We ran HSE06 hybrid DFT on a cadmium-on-gallium substitution next to an iron-on-gallium substitution in wurtzite GaN (space group P6₃mc) (in its lowest form at each charge) (remark: not checked against measurements) and found that its ΔE^f (q = -1, EF = Ev, hydrostatic, ΔV/V0 = -1.5%) is 180 meV, its ΔE^f (q = -1, EF = Ev, hydrostatic, ΔV/V0 = +1.5%) is -176 meV, its strain-induced shift in formation energy under -2% in-plane biaxial strain on (001), q = -1, EF = E_VBM is 310 meV, its strain-induced shift in formation energy under +2% in-plane biaxial strain on (001), q = -1, EF = E_VBM is -480 meV, its ΔE_form (-1% strain, uniaxial stress ∥ [100], q = -1, EF at VBM, most stable orientation) is 14 meV and its ΔE_form (+1% strain, uniaxial stress ∥ [100], q = -1, EF at VBM, most stable orientation) is -96 meV.
We ran HSE06 hybrid DFT on C on Si's site next to Cl on C's site in 4H-SiC (space group P63mc) (in its lowest form at each charge) (remark: not checked against measurements) and found that its ΔE^f (q = +2, EF = Ev, hydrostatic, ΔV/V0 = -1.5%) is 41 meV, its ΔE^f (q = +2, EF = Ev, hydrostatic, ΔV/V0 = +1.5%) is -45 meV, its strain-induced shift in formation energy under -2% in-plane biaxial strain on (001), q = +2, EF = E_VBM is 347 meV, its strain-induced shift in formation energy under +2% in-plane biaxial strain on (001), q = +2, EF = E_VBM is -66 meV, its ΔE_form (-1% strain, uniaxial stress ∥ [100], q = +2, EF at VBM, most stable orientation) is 88 meV and its ΔE_form (+1% strain, uniaxial stress ∥ [100], q = +2, EF at VBM, most stable orientation) is -20 meV.
We ran HSE06 hybrid DFT on S on Ge's site next to interstitial F in diamond-cubic Ge (space group Fd-3m) (in its lowest form at each charge) and found that its ΔE^f (q = -1, EF = Ev, hydrostatic, ΔV/V0 = -1.5%) is 75 meV, its formation energy relative to the unstrained crystal at -2% biaxial strain in the (001) plane, most stable orientation, defect charge -1, Fermi energy at the valence band edge is -76 meV and its ΔE_form (-1% strain, uniaxial stress ∥ [110], q = -1, EF at VBM, most stable orientation) is -117 meV.
We ran HSE06 hybrid DFT on a sulfur-on-oxygen substitution next to a sulfur-on-oxygen substitution in alpha-quartz SiO₂ (in its lowest form at each charge) (remark: the supercell may bias an open shell's anisotropy; not checked against measurements) and found that its ΔE^f (q = +1, EF = Ev, hydrostatic, ΔV/V0 = -1.5%) is 85 meV, its ΔE^f (q = +1, EF = Ev, hydrostatic, ΔV/V0 = +1.5%) is -72 meV, its strain-induced shift in formation energy under -2% in-plane biaxial strain on (001), q = +1, EF = E_VBM is 235 meV, its strain-induced shift in formation energy under +2% in-plane biaxial strain on (001), q = +1, EF = E_VBM is -168 meV, its ΔE_form (-1% strain, uniaxial stress ∥ [100], q = +1, EF at VBM, most stable orientation) is 53 meV and its ΔE_form (+1% strain, uniaxial stress ∥ [100], q = +1, EF at VBM, most stable orientation) is -38 meV.
When Ni on Al's site in zinc-blende AlAs (space group F-43m) (in its lowest form at each charge) is calculated with HSE06 hybrid DFT (remark: not checked against measurements), the ΔEf (q = 0) at a hydrostatic volume change ΔV/V0 = -1.5% is -36 meV, the ΔEf (q = 0) at a hydrostatic volume change ΔV/V0 = +1.5% is 34 meV, the strain-induced change in formation energy of the defect in charge state 0, most favourable orientation, (001) biaxial strain of -2% is -67 meV, the strain-induced change in formation energy of the defect in charge state 0, most favourable orientation, (001) biaxial strain of +2% is 38 meV, the change in defect formation energy at -1% strain under uniaxial stress along [110] for charge state 0, most favorable orientation is -15 meV and the change in defect formation energy at +1% strain under uniaxial stress along [110] for charge state 0, most favorable orientation is 9 meV.
We ran HSE06 hybrid DFT on Ge on Ga's site next to Zn on Ga's site in beta-Ga2O3 (space group C2/m) (in its lowest form at each charge) (remark: the supercell may bias an open shell's anisotropy; not checked against measurements) and found that its ΔE^f (q = +1, EF = Ev, hydrostatic, ΔV/V0 = -1.5%) is 53 meV, its ΔE^f (q = +1, EF = Ev, hydrostatic, ΔV/V0 = +1.5%) is -55 meV, its strain-induced shift in formation energy under -2% in-plane biaxial strain on (001), q = +1, EF = E_VBM is 154 meV, its strain-induced shift in formation energy under +2% in-plane biaxial strain on (001), q = +1, EF = E_VBM is -106 meV, its formation energy relative to the unstrained crystal at -1% strain under [100] uniaxial stress, charge +1, Fermi energy at the valence band edge is 46 meV and its formation energy relative to the unstrained crystal at +1% strain under [100] uniaxial stress, charge +1, Fermi energy at the valence band edge is -47 meV.
When a zinc-on-copper substitution next to a hydrogen interstitial in cuprite Cu₂O (in its lowest form at each charge) is calculated with HSE06 hybrid DFT (remark: not checked against measurements), the ΔEf (q = 0) at a hydrostatic volume change ΔV/V0 = -1.5% is 54 meV, the ΔEf (q = 0) at a hydrostatic volume change ΔV/V0 = +1.5% is -57 meV, the strain-induced change in formation energy of the defect in charge state 0, most favourable orientation, (001) biaxial strain of -2% is -59 meV, the strain-induced change in formation energy of the defect in charge state 0, most favourable orientation, (001) biaxial strain of +2% is -64 meV, the change in defect formation energy at -1% strain under uniaxial stress along [110] for charge state 0, most favorable orientation is -13 meV and the change in defect formation energy at +1% strain under uniaxial stress along [110] for charge state 0, most favorable orientation is -12 meV.
We ran HSE06 hybrid DFT on an aluminum-on-zirconium substitution next to a tungsten-on-hafnium substitution in ordered Hf₀.₅Zr₀.₅O₂ (space group Pc) (an ordered alloy, in its lowest form at each charge) (remark: not checked against measurements) and found that its ΔE^f (q = +1, EF = Ev, hydrostatic, ΔV/V0 = -1.5%) is -163 meV, its strain-induced shift in formation energy under -2% in-plane biaxial strain on (001), q = +1, EF = E_VBM is -354 meV, its formation energy relative to the unstrained crystal at -1% strain under [100] uniaxial stress, charge +1, Fermi energy at the valence band edge is 40 meV and its formation energy relative to the unstrained crystal at +1% strain under [100] uniaxial stress, charge +1, Fermi energy at the valence band edge is -71 meV.
When an yttrium-on-aluminum substitution next to a zinc-on-aluminum substitution in sapphire (Al₂O₃) (in its lowest form at each charge) is calculated with HSE06 hybrid DFT (remark: not checked against measurements), the ΔE^f (q = -1, EF = Ev, hydrostatic, ΔV/V0 = -1.5%) is 474 meV, the ΔE^f (q = -1, EF = Ev, hydrostatic, ΔV/V0 = +1.5%) is -466 meV, the strain-induced shift in formation energy under -2% in-plane biaxial strain on (001), q = -1, EF = E_VBM is 1076 meV, the strain-induced shift in formation energy under +2% in-plane biaxial strain on (001), q = -1, EF = E_VBM is -1260 meV, the ΔE_form (-1% strain, uniaxial stress ∥ [100], q = -1, EF at VBM, most stable orientation) is 162 meV and the ΔE_form (+1% strain, uniaxial stress ∥ [100], q = -1, EF at VBM, most stable orientation) is -246 meV.
We ran HSE06 hybrid DFT on an arsenic-on-gallium antisite defect next to a copper-on-gallium substitution in zinc-blende GaAs (space group F4̄3m) (in its lowest form at each charge) and found that its ΔE^f (q = -1, EF = Ev, hydrostatic, ΔV/V0 = -1.5%) is 13 meV, its ΔE^f (q = -1, EF = Ev, hydrostatic, ΔV/V0 = +1.5%) is -15 meV, its formation energy relative to the unstrained crystal at -2% biaxial strain in the (001) plane, most stable orientation, defect charge -1, Fermi energy at the valence band edge is -82 meV, its formation energy relative to the unstrained crystal at +2% biaxial strain in the (001) plane, most stable orientation, defect charge -1, Fermi energy at the valence band edge is -179 meV, its ΔE_form (-1% strain, uniaxial stress ∥ [110], q = -1, EF at VBM, most stable orientation) is -67 meV and its ΔE_form (+1% strain, uniaxial stress ∥ [110], q = -1, EF at VBM, most stable orientation) is -55 meV.
When a rhenium-on-gallium substitution in CuAu-I ordered In₀.₅Ga₀.₅As (space group P4̄m2) (an ordered alloy, in its lowest form at each charge) is calculated with HSE06 hybrid DFT (remark: not checked against measurements), the ΔEf (q = 0) at a hydrostatic volume change ΔV/V0 = -1.5% is -13 meV, the ΔEf (q = 0) at a hydrostatic volume change ΔV/V0 = +1.5% is 14 meV, the change in defect formation energy at -2% biaxial strain in the (001) plane for charge state 0 is -23 meV, the change in defect formation energy at +2% biaxial strain in the (001) plane for charge state 0 is 24 meV, the change in formation energy at -1% strain under uniaxial stress along [100] of the tetragonal cell, charge state 0 is -6 meV and the change in formation energy at +1% strain under uniaxial stress along [100] of the tetragonal cell, charge state 0 is 6 meV.
We ran HSE06 hybrid DFT on a substitutional bismuth dopant next to a substitutional platinum dopant in diamond cubic Si (in its lowest form at each charge) (remark: the spin is unsure) and found that its ΔEf (q = 0) at a hydrostatic volume change ΔV/V0 = -1.5% is 128 meV, its ΔEf (q = 0) at a hydrostatic volume change ΔV/V0 = +1.5% is -126 meV, its strain-induced change in formation energy of the defect in charge state 0, most favourable orientation, (001) biaxial strain of -2% is -46 meV, its strain-induced change in formation energy of the defect in charge state 0, most favourable orientation, (001) biaxial strain of +2% is -408 meV, its change in defect formation energy at -1% strain under uniaxial stress along [110] for charge state 0, most favorable orientation is -48 meV and its change in defect formation energy at +1% strain under uniaxial stress along [110] for charge state 0, most favorable orientation is -154 meV.
We ran HSE06 hybrid DFT on a hafnium-on-lanthanum substitution next to the oxygen vacancy in hexagonal La₂O₃ (in its lowest form at each charge) (remark: not checked against measurements) and found that its ΔE^f (q = +3, EF = Ev, hydrostatic, ΔV/V0 = -1.5%) is -31 meV, its ΔE^f (q = +3, EF = Ev, hydrostatic, ΔV/V0 = +1.5%) is 11 meV, its strain-induced shift in formation energy under -2% in-plane biaxial strain on (001), q = +3, EF = E_VBM is -206 meV, its strain-induced shift in formation energy under +2% in-plane biaxial strain on (001), q = +3, EF = E_VBM is 374 meV, its ΔE_form (-1% strain, uniaxial stress ∥ [100], q = +3, EF at VBM, most stable orientation) is 64 meV and its ΔE_form (+1% strain, uniaxial stress ∥ [100], q = +3, EF at VBM, most stable orientation) is 54 meV.
When vanadium (V, which isn't a vacancy) on Al's site in wurtzite AlN (space group P63mc) (in its lowest form at each charge) is calculated with HSE06 hybrid DFT (remark: not checked against measurements), the ΔE^f (q = +1, EF = Ev, hydrostatic, ΔV/V0 = -1.5%) is 30 meV, the ΔE^f (q = +1, EF = Ev, hydrostatic, ΔV/V0 = +1.5%) is -27 meV, the strain-induced shift in formation energy under -2% in-plane biaxial strain on (001), q = +1, EF = E_VBM is -76 meV, the strain-induced shift in formation energy under +2% in-plane biaxial strain on (001), q = +1, EF = E_VBM is 68 meV, the formation energy relative to the unstrained crystal at -1% strain under [100] uniaxial stress, charge +1, Fermi energy at the valence band edge is -25 meV and the formation energy relative to the unstrained crystal at +1% strain under [100] uniaxial stress, charge +1, Fermi energy at the valence band edge is 21 meV.
When a phosphorus-on-indium antisite defect next to a selenium-on-phosphorus substitution in zinc-blende InP (space group F4̄3m) (in its lowest form at each charge) is calculated with HSE06 hybrid DFT, the ΔE^f (q = +1, EF = Ev, hydrostatic, ΔV/V0 = -1.5%) is -4 meV, the ΔE^f (q = +1, EF = Ev, hydrostatic, ΔV/V0 = +1.5%) is 1 meV, the formation energy relative to the unstrained crystal at -2% biaxial strain in the (001) plane, most stable orientation, defect charge +1, Fermi energy at the valence band edge is 42 meV, the formation energy relative to the unstrained crystal at +2% biaxial strain in the (001) plane, most stable orientation, defect charge +1, Fermi energy at the valence band edge is 106 meV, the ΔE_form (-1% strain, uniaxial stress ∥ [110], q = +1, EF at VBM, most stable orientation) is -9 meV and the ΔE_form (+1% strain, uniaxial stress ∥ [110], q = +1, EF at VBM, most stable orientation) is -30 meV.
When Be on C's site next to Be on C's site in C (space group Fd-3m) (in its lowest form at each charge) is calculated with HSE06 hybrid DFT, the ΔE^f (q = -2, EF = Ev, hydrostatic, ΔV/V0 = -1.5%) is 334 meV, the ΔE^f (q = -2, EF = Ev, hydrostatic, ΔV/V0 = +1.5%) is -335 meV, the formation energy relative to the unstrained crystal at -2% biaxial strain in the (001) plane, most stable orientation, defect charge -2, Fermi energy at the valence band edge is 434 meV, the formation energy relative to the unstrained crystal at +2% biaxial strain in the (001) plane, most stable orientation, defect charge -2, Fermi energy at the valence band edge is -1340 meV, the ΔE_form (-1% strain, uniaxial stress ∥ [110], q = -2, EF at VBM, most stable orientation) is -11 meV and the ΔE_form (+1% strain, uniaxial stress ∥ [110], q = -2, EF at VBM, most stable orientation) is -404 meV.
When a carbon-on-nitrogen substitution next to a silicon-on-boron substitution in c-BN (in its lowest form at each charge) is calculated with HSE06 hybrid DFT (remark: not checked against measurements), the ΔE^f (q = +1, EF = Ev, hydrostatic, ΔV/V0 = -1.5%) is 319 meV.
We ran HSE06 hybrid DFT on a fluorine-on-oxygen substitution next to a germanium-on-zirconium substitution in monoclinic ZrO₂ (in its lowest form at each charge) (remark: not checked against measurements) and found that its ΔE^f (q = -1, EF = Ev, hydrostatic, ΔV/V0 = -1.5%) is 153 meV, its ΔE^f (q = -1, EF = Ev, hydrostatic, ΔV/V0 = +1.5%) is -137 meV, its strain-induced shift in formation energy under -2% in-plane biaxial strain on (001), q = -1, EF = E_VBM is 210 meV, its strain-induced shift in formation energy under +2% in-plane biaxial strain on (001), q = -1, EF = E_VBM is -224 meV, its formation energy relative to the unstrained crystal at -1% strain under [100] uniaxial stress, charge -1, Fermi energy at the valence band edge is 75 meV and its formation energy relative to the unstrained crystal at +1% strain under [100] uniaxial stress, charge -1, Fermi energy at the valence band edge is -78 meV.
We ran HSE06 hybrid DFT on Hf on Ge's site next to P on Ge's site in alpha-quartz GeO2 (space group P3121) (in its lowest form at each charge) (remark: not checked against measurements) and found that its ΔE^f (q = +1, EF = Ev, hydrostatic, ΔV/V0 = -1.5%) is 32 meV, its ΔE^f (q = +1, EF = Ev, hydrostatic, ΔV/V0 = +1.5%) is -33 meV, its strain-induced shift in formation energy under -2% in-plane biaxial strain on (001), q = +1, EF = E_VBM is 80 meV, its strain-induced shift in formation energy under +2% in-plane biaxial strain on (001), q = +1, EF = E_VBM is -61 meV, its ΔE_form (-1% strain, uniaxial stress ∥ [100], q = +1, EF at VBM, most stable orientation) is -36 meV and its ΔE_form (+1% strain, uniaxial stress ∥ [100], q = +1, EF at VBM, most stable orientation) is -41 meV.
We ran HSE06 hybrid DFT on a magnesium-on-hafnium substitution next to a zirconium-on-hafnium substitution in ferroelectric orthorhombic HfO₂ (in its lowest form at each charge) (remark: not checked against measurements) and found that its ΔE^f (q = -2, EF = Ev, hydrostatic, ΔV/V0 = -1.5%) is 58 meV, its ΔE^f (q = -2, EF = Ev, hydrostatic, ΔV/V0 = +1.5%) is -60 meV, its strain-induced shift in formation energy under -2% in-plane biaxial strain on (001), q = -2, EF = E_VBM is -20 meV, its strain-induced shift in formation energy under +2% in-plane biaxial strain on (001), q = -2, EF = E_VBM is -77 meV, its formation energy relative to the unstrained crystal at -1% strain under [100] uniaxial stress, charge -2, Fermi energy at the valence band edge is -30 meV and its formation energy relative to the unstrained crystal at +1% strain under [100] uniaxial stress, charge -2, Fermi energy at the valence band edge is 23 meV.
When a silver-on-tantalum substitution in cubic TaC is calculated with GGA-PBEsol (remark: not checked against measurements), the ΔE^f (hydrostatic, ΔV/V0 = -1.5%) is 101 meV, the ΔE^f (hydrostatic, ΔV/V0 = +1.5%) is -104 meV, the ΔEf at -2% biaxial strain in the (001) plane is 175 meV, the ΔEf at +2% biaxial strain in the (001) plane is -267 meV, the ΔE^f (σ ∥ [100], ε = -1%) is 42 meV and the ΔE^f (σ ∥ [100], ε = +1%) is -57 meV.
When an aluminum-on-indium substitution next to a silicon-on-indium substitution in bixbyite In₂O₃ (in its lowest form at each charge) is calculated with HSE06 hybrid DFT (remark: not checked against measurements), the ΔE^f (q = +1, EF = Ev, hydrostatic, ΔV/V0 = -1.5%) is -298 meV, the ΔE^f (q = +1, EF = Ev, hydrostatic, ΔV/V0 = +1.5%) is 273 meV, the formation energy relative to the unstrained crystal at -2% biaxial strain in the (001) plane, most stable orientation, defect charge +1, Fermi energy at the valence band edge is -562 meV, the formation energy relative to the unstrained crystal at +2% biaxial strain in the (001) plane, most stable orientation, defect charge +1, Fermi energy at the valence band edge is 240 meV, the ΔE_form (-1% strain, uniaxial stress ∥ [110], q = +1, EF at VBM, most stable orientation) is -135 meV and the ΔE_form (+1% strain, uniaxial stress ∥ [110], q = +1, EF at VBM, most stable orientation) is -19 meV.
We ran HSE06 hybrid DFT on In on Zn's site next to Li on Zn's site in wurtzite ZnO (space group P63mc) (in its lowest form at each charge) (remark: not checked against measurements) and found that its ΔEf (q = 0) at a hydrostatic volume change ΔV/V0 = -1.5% is 43 meV, its ΔEf (q = 0) at a hydrostatic volume change ΔV/V0 = +1.5% is -49 meV, its change in defect formation energy at -2% biaxial strain in the (001) plane for charge state 0 is 98 meV, its change in defect formation energy at +2% biaxial strain in the (001) plane for charge state 0 is -143 meV, its change in defect formation energy at -1% strain under uniaxial stress along [100] for charge state 0, most favorable orientation is 14 meV and its change in defect formation energy at +1% strain under uniaxial stress along [100] for charge state 0, most favorable orientation is -19 meV.
When an aluminum-on-tin substitution next to a zinc-on-tin substitution in rutile SnO₂ (in its lowest form at each charge) is calculated with HSE06 hybrid DFT (remark: the pair may not be bound; not checked against measurements), the ΔE^f (q = -3, EF = Ev, hydrostatic, ΔV/V0 = -1.5%) is -72 meV, the ΔE^f (q = -3, EF = Ev, hydrostatic, ΔV/V0 = +1.5%) is 52 meV, the strain-induced shift in formation energy under -2% in-plane biaxial strain on (001), q = -3, EF = E_VBM is -43 meV, the strain-induced shift in formation energy under +2% in-plane biaxial strain on (001), q = -3, EF = E_VBM is -57 meV, the ΔE_form (-1% strain, uniaxial stress ∥ [100], q = -3, EF at VBM, most stable orientation) is 6 meV and the ΔE_form (+1% strain, uniaxial stress ∥ [100], q = -3, EF at VBM, most stable orientation) is 6 meV.